crystal & case & functional & remark & result \\
\hline
hydrogenated amorphous silicon nitride (SiN:H) with 20% H (modelled as Si44N62H26) & reaction Si-H + HF → Si-F + H2 of one molecule with one Si-H bond, at one 1.48 Å bond picked for a low transition state, with the attacked Si bonded to H at 1.48, N at 1.71, N at 1.76 and N at 1.79 Å, and the leaving H to 1 Si, before the molecule comes & r²SCAN+rVV10 & the glass is a bond-switching model & net atomic charge on the attacked Si (Bader) 2.99 e; QTAIM charge of the leaving H atom -0.68 e \\
(0001) surface of β-Si$_{3}$N$_{4}$ with 6.0 OH and 6.0 NH groups per square nanometre & reaction OH* + Hacac → acac* + H2O (Hacac = acetylacetone (enol)), 1.50 nm² supercell, gas pressure 10 Pa & transition-state theory on r²SCAN+rVV10 & this method missed its lab check on sticking probabilities; the slab has a lower form & Arrhenius E$_{a}$ of the reaction from the adsorbed state at 250 °C 2.06 eV; log10 of the forward prefactor in s⁻¹ at 250 °C, with the adsorbed state as the initial state 11.5; log10 of the surface reaction rate constant relative to the adsorbed state, k in s⁻¹, T = 250 °C -8.3; base-10 logarithm of the reverse rate coefficient in s⁻¹ at 250 °C -3.5; log10 of the probability of reaction per gas-surface collision at 250 °C -18.8 \\
amorphous ternary oxide containing indium and gallium in a mole ratio of 1 to 5 & O atom (neighbours Ga at 1.85 Å (which has 4 O), Ga at 1.88 Å (4 O), In at 2.12 Å (6 O); 2.48 Å from the defect) at an O vacancy (charge +1; the missing O was bonded to 1 In and 2 Ga; nearest metals In at 2.0 Å, Ga at 2.0 Å, Ga at 3.1 Å, Ga at 3.1 Å and Ga at 3.5 Å) & LAK on r²SCAN geometries & not checked against measurements; a learned potential made the glass; this form is never the stable one in HSE06 & ¹⁷O isotropic hyperfine coupling constant -47.2 MHz; ¹⁷O hyperfine tensor eigenvalue closest to zero -38.2 MHz; principal ¹⁷O HFCC (middle in magnitude) -38.3 MHz; ¹⁷O hyperfine coupling A$_{zz}$ (largest-magnitude principal value) -65.2 MHz \\
free-standing Janus WSSe ML (2H) containing F at one S site & - & HSE06 & not checked against measurements & ΔH$_{f}$ of the neutral defect from F$_{2}$ gas and α-S 0.23 eV \\
free pair of neutral potassium and technetium atoms & lowest of the calculated electronic states & scalar-relativistic r²SCAN & - & HOMO energy at 1.2 Å -4.50 eV; HOMO energy at 1.3 Å -4.07 eV; HOMO energy at 1.4 Å -3.85 eV; HOMO energy at 1.5 Å -4.07 eV; HOMO energy at 1.6 Å -3.88 eV; HOMO energy at 1.8 Å -3.35 eV \\
Mg-alloyed ZnO in the layered hexagonal phase (layers held flat, 50% Mg on cation sites, ordered in full columns along c) & Zn$_{24}$Mg$_{24}$O$_{48}$ supercell, zero stress & r2SCAN & not checked against measurements & a-axis length 3.467 Å; cell parameter c 4.281 Å \\
SiIOC(CH3)(CHC(CH3)(O)) adsorbed on Ru/Si-terminated CsCl-type RuSi(110) & - & rev-vdW-DF2 & this method missed its lab check & E$_{f}$ vs. CH$_{4}$(g), H$_{2}$O(g), SiH$_{4}$(g), HI(g) and H$_{2}$(g) 2.45 eV \\
decomposition of adsorbed TiH(NH$_{2}$) to adsorbed TiH and adsorbed NH$_{2}$ on N/Ti-terminated TiN(100) & - & harmonic transition-state theory on rev-vdW-DF2 & this method missed its lab check on barriers & log10(k$_{f}$/s⁻¹) at 200 °C -8.6; log10(k$_{f}$/s⁻¹) at 300 °C -5.0; log10(k$_{f}$/s⁻¹) at 400 °C -2.4; lg(k$_{rev}$/s⁻¹) at 300 °C, site-normalised, unit coverages 10.8 \\
the gas-phase dissociative ionization e⁻ + H2NCH2CH2NH2 → NH2CH2CH2NH + H⁺ + 2 e⁻ & parent molecule: ethylenediamine & PBE0-D3(BJ)//ωB97X-D3(BJ) & - & thermochemical threshold at 0 K 17.68 eV \\
second transition state (TS2) in the mechanism by which HCl cleaves the Y–O bond of YF$_{2}$(H$_{2}$O)-OY(OH)$_{2}$(H$_{2}$O) (a cluster representing Y$_{2}$O$_{3}$) in water & 3 further explicit waters, etchant at 1 mol/L, its parts already together, a path on which the metal first binds the new group; at this point: Y-O breaks & B3LYP-D4/C-PCM & - & Y–O_LG distance (LG: leaving group) 3.244 Å; imaginary frequency magnitude 82 cm-1 \\
vacancy of S beside a vacancy of S in free-standing monolayer PdS2 (pentagonal) & - & r²SCAN+rVV10 & not checked against measurements & ΔH$_{f}$ for q = 0 with α-S as the reservoir 4.60 eV; formation energy at q = 0 under sulfur-rich conditions 4.60 eV; formation energy at q = 0 under palladium-rich conditions 3.95 eV \\
Ni(EtCp)2 adsorbed on Si-terminated NiSi2(111) & - & rev-vdW-DF2 & this method missed its lab check & chemisorption or physisorption energy (negative if bound) -1.56 eV; reaction energy of formation from solid nickel, gaseous CH$_{4}$ and gaseous H$_{2}$ 13.56 eV \\